First-principles data

According to PBEsol, the point defect N_O (next to 1 Pt and 2 Sn) in O4PtSn (space group I41md) (on 1 of 16 sublattice sites) (remark: doubtful: the cell isn't fully relaxed) has a net spin magnetization integrated over the cell of 1 μB and a largest local magnetic moment (spin contribution) of 0.502 μB.